With rev-vdW-DF2 on r2SCAN+rVV10 geometries, we obtain for graphene (free-standing) with a six-atom, single-ring hole whose 6 rim atoms each bear one H, plus one N atom (at the maximum of the minimum-energy path through the sheet) (remark: bonds of the sheet break open) a net spin moment of 0.84 μB.

With PBE0-D3(BJ) on r2SCAN+rVV10 geometries, we obtain for one H2 molecule in amorphous ZnSnO3 (at one cell's bottleneck, centred 1.52 Å from the nearest atom of the undisturbed glass, closest contact H to O 1.85 Å) (remark: not checked against measurements; a learned potential made the glass; bonds of the glass change; for the intact gas, which may also react with the glass; one of the path's saddles is unconfirmed, so the barrier may be too low; a lower path may be missing) a barrier to permeation (highest point of the easiest path through the glass, relative to the free gas) of 1.58 eV and a barrier to diffusion (highest point of the easiest path through the glass, relative to the lowest site) of 1.46 eV.

With PBEsol ΔSCF on r2SCAN geometries, we obtain for a Ti atom (bonded to 4 O at 1.75 to 2.09 Å and 2 N at 2.13 to 2.27 Å; bonded to the added O; 1.2 Å outside the electrode's outer plane) at interstitial O (2.5 Å into the monoclinic ZrO2(010) from the electrode's outer plane) in a stack of monoclinic ZrO2(010) between TiN(001) electrodes with 5.5 more O per nm² (remark: atoms' shifts narrowly missed their lab check; one small model of the interface; includes a wider rearrangement of the stack; atoms move off their sites) a core-level Ti 2p3/2 binding energy (from the Fermi level, calibrated to one measured line) of 456.64 eV, a core-level Ti 2p binding-energy shift (relative to the mean line inside the electrode without the defect) of 1.15 eV, an initial-state part of the Ti 2p shift (relative to the mean line inside the electrode without the defect) of 0.75 eV and a final-state (screening) part of the Ti 2p shift (relative to the mean line inside the electrode without the defect) of 0.40 eV.

Calculations on an O atom (bonded to 4 Zn; 3.04 Å from the defect) at an O vacancy (charge 0; the missing O was bonded to 4 Zn; nearest metals Zn at 1.6 Å, Zn at 1.8 Å, Zn at 1.8 Å, Zn at 2.2 Å and Zn at 2.7 Å) in amorphous In-Zn oxide (In:Zn = 1:5) with r²SCAN (remark: not checked against measurements; a learned potential made the glass; it may ionize in a larger cell; with the core hole its sign may differ) yield an initial-state O 1s binding-energy shift (relative to its element's mean in the defect-free film) of 0.08 eV and an initial-state O 1s binding-energy shift (relative to the same atom without the defect) of 0.09 eV.

Calculations on NbAl3 (I4/mmm) (D022 structure, in shear on (001) along [110], other stresses relaxed) with r²SCAN (remark: not checked against measurements; in r2SCAN an instability sets in before the peak) yield an engineering shear strain at the peak stress of 24.5 %.

With r²SCAN, we obtain for N on O's site next to a vacancy of Al in α-Al2O3 (R-3c) (charge -1, C1 symmetry, local vibrational mode: the only one, mainly a stretch of O-N) (remark: its lab check passed, but had no case like this; may lie within the host's longitudinal optical band) a harmonic wavenumber of 905 cm-1 and a harmonic wavenumber (¹⁵N in place of ¹⁴N at the defect's N) of 899 cm-1.

Calculations on Pd randomly substituted for Rh in Rh (Fm-3m) (defect-to-lattice-site ratio 25.0:100) with GGA-PBEsol yield a density of 12.6 g/cm³ and a volume change from the perfect crystal with as many sites (uncertain by 0.5 points or more) of 2.0 %.

Calculations on a Zn atom (bonded to 4 O; to 5 O without the defect; 2.64 Å from the defect) at interstitial H (charge -1; as a hydroxyl; nearest metals Zn at 2.5 Å, Ga at 2.5 Å, Zn at 2.6 Å, Zn at 2.7 Å and Zn at 3.0 Å) in amorphous Ga-Zn mixed oxide with a molar Ga-to-Zn ratio of 1:2 with HSE06 on r2SCAN geometries (remark: such values missed their lab check; a learned potential made the glass; metals trap two of the electrons, and in HSE06 such forms are almost never as stable as charge +1; includes a lasting rearrangement of the glass) yield a quadrupole coupling C_Q of ⁶⁷Zn of 38.7 MHz.

Calculations on the reaction Ru(hfac)2(CO)2* → Ru(CF3C(O)CC(CF3)O)(hfac)(CO)2* + H* on Ru(0001) precovered with 5.0 O per nm² (1.59 nm² cell, hfac: hexafluoroacetylacetonate) with RPBE//rev-vdW-DF2 (remark: the barrier may be too high, as the path starts above the reactants' lowest state; any barrier to entering the layer is left out) yield an energy of the transition state relative to the gas-phase reactant of 4.01 eV.

With B3LYP-D4/C-PCM, we obtain for the first transition state in the aqueous cleavage of the Si-Si bond of Si(OH)3-SiH(SiH3)2 (a cluster model of silicon) by water (3 further explicit waters, in pure water, associative path; at this point: Si-O forms) a Si-Si distance (bond to the leaving group) of 2.338 Å, a magnitude of the imaginary frequency of 110 cm-1, a Si-O distance (forming bond) of 2.298 Å and an angle between the forming bond and the bond to the leaving group of 82 degrees.

With GGA-PBEsol, we obtain for the V_{Al}–N_{i} complex in Al2Y (Fd-3m) (remark: not checked against measurements) a formation energy relative to that of N's most stable site (extreme Al-rich limit, where a native defect costs no energy) of 2.19 eV, a formation energy relative to that of N's most stable site (extreme Y-rich limit, where a native defect costs no energy) of 1.00 eV and a formation energy relative to that of N's most stable site (chemical potentials midway between their two extremes) of 1.59 eV.

With r2SCAN+rVV10//rev-vdW-DF2, we obtain for TaCl5 on Al-terminated Al3Ta(110) with 17.9 Ta atoms per nm² preadsorbed (in-plane cell area 1.4 nm²) (remark: the same calculation in rev-vdW-DF2 missed its lab check on clean surfaces; an adsorbed state may be short-lived; it may split as it lands) an adsorption energy (negative if bound) of -7.76 eV and a change in adsorption energy from the clean surface (positive if weaker) of -5.19 eV.

With HSE, we obtain for N on Si's site near the interface of pseudomorphic Si0.75Ge0.25 on Si(001) (3.1 Å into the Si0.75Ge0.25 from interface 1, at a site bonded to 4 Si) (remark: one site in one model; this method missed its lab check) an effective correlation energy U (charge 0) of 0.49 eV.

With r²SCAN, we obtain for polar o-HfO2 co-doped on the cation sublattice with La (6.25%) and Nb (6.25%) (film constrained in plane to the (001) net of the polar phase, biaxially strained by 0%, own lowest-energy orientation, alloy modeled by one Hf28La2Nb2O64 SQS) (remark: not checked against measurements) a shortest edge of the pseudocubic cell of 5.070 Å, a middle edge of the pseudocubic cell of 5.097 Å and a longest edge of the pseudocubic cell of 5.276 Å.

Calculations on a missing O atom near the SiO2-on-4H-SiC interface on the polar faces (model 3) (0.8 Å into a-SiO2 from interface 1, SiO2/4H-SiC(0001) (Si face)) with HSE (remark: one site in one model; one charge is only metastable; the carrier is trapped on other atoms nearby; this method missed its lab check) yield a transition level above valence band of 4H-SiC (0/-1) of 3.52 eV.

With optB88-vdW//rev-vdW-DF2, we obtain for Cl loss from Si2Cl6* to give SiCl2SiCl3* and Cl* on the Si-terminated (10-12) facet of TaSi2 already carrying 15.7 F adatoms per nm² (in-plane cell area 1.53 nm²) (remark: the same calculation in rev-vdW-DF2 missed its lab check on clean surfaces' barriers; the surface itself rearranges; the layer rearranges into a lower form than its reference; the layer has a lower arrangement that the search missed; the barrier may be far too high, as the path may not begin at the reactant's lowest pose; counts from the reactant's rearranged layer; the top may be too high, as its layer is in a higher form than the reactant's; the search may have missed a lower arrangement of the layer; may include a further rebuilding of the surface; no saddle was found on the path) an energy of the proposed path's top above the adsorbed reactant of 2.24 eV.

With HSE06 ΔSCF on r2SCAN geometries, we obtain for an O atom (neighbours In at 2.15 Å (which has 5 O), In at 2.15 Å (5 O), In at 2.16 Å (5 O), In at 2.26 Å (6 O)) in amorphous In-Ga-Zn-O (In:Ga:Zn = 10:1:1) (sample 5, generated by quenching, no defect introduced) (remark: not checked against measurements; a learned potential made the glass) a core-level O 1s binding-energy shift (relative to its element's mean in the defect-free film) of 0.27 eV.

Calculations on an adatom of Ni on the Se face on free-standing monolayer MoSSe (Janus 2H) with rev-vdW-DF2 yield a most stable charge with Fermi level in mid gap of 0.00 e.

Calculations on an orthorhombic (Pca2_1) ZrO2(111) ferroelectric capacitor with Ru(0001) electrodes at zero bias (6 cation planes thick, hcp Ru strained to fit the film, abrupt single-domain model, polarization counted from cubic fluorite, with 1/2 F added for each outermost cation at its top interface, polarized toward the top interface) with PBEsol with a finer k-mesh on r2SCAN+rVV10 geometries (remark: the same calculation in HSE06 missed its lab check; rough, as the potential in the film isn't linear; the film became distorted at an interface) yield an electron barrier (interface that the polarization points away from) of 1.49 eV, an electron barrier (interface that the polarization points toward) of 1.67 eV, a hole barrier (interface that the polarization points away from) of 2.41 eV and a hole barrier (interface that the polarization points toward) of 2.23 eV.

Calculations on the reaction Si-CH3 + HBr → Si-Br + CH4 of one molecule with one Si-CH3 bond in low-k organosilicate glass (SiCOH) with a 1:3 CH3:Si ratio (Si30C10O55H30 supercell) (lowest value found among bonds of this type) with r2SCAN+rVV10 (remark: this method missed its lab check on reaction energies; the glass is a bond-switching model) yield a reaction energy (from the free gas and the empty glass, with the by-product removed to the gas, negative if favourable) of -1.01 eV.

With ωB97M-V/SMD//B3LYP-D4, we obtain for the intermediate in the aqueous cleavage of the Si-O bond of Si(OSiH3)2(CH3)-OSiH3 (a cluster model of a low-k organosilicate) by H2F3⁻ (3 further explicit waters, etchant at 1 mol/L, associative path; at this point: adduct) a Si-O Wiberg bond order (bond to the leaving group) of 0.67 and a Si-F Wiberg bond order (new bond) of 0.39.

With r2SCAN+rVV10//rev-vdW-DF2, we obtain for CHC(C)OH(ads) on Ir(100) (remark: the same calculation in rev-vdW-DF2 missed its lab check) a formation energy (against CH4(g), H2O(g) and H2(g)) of 3.25 eV.

With GGA-PBEsol, we obtain for the band of the rock of CH2 bonded to C and N (mixed with the rock of CH3 bonded to C; one mode per cell) at the reacting site after the step Ge-H* + Hf(NEtMe)4 → Ge-NEtMe* + HfH(NEtMe)3 on hydrogen-terminated germanium (100)-(2×1) with one hydrogen atom at each end of every dimer (in-plane cell area of 1.3 nm²) (remark: not checked against measurements; the product may have lower forms) an infrared intensity (per cell, field normal to the surface) of 0.9 km/mol.

Calculations on SiH3SiHSiH3 adsorbed on silicon-terminated PtSi(011) (lattice axes b < a < c) with a precoverage of 6.3 Cl per nm² (in-plane cell area 1.58 nm²) with RPBE//rev-vdW-DF2 (remark: the same calculation in rev-vdW-DF2 missed its lab check on clean surfaces) yield a formation energy (against SiH4(g) and H2(g)) of 1.62 eV and a change in adsorption energy from the clean surface (positive if weaker) of 1.98 eV.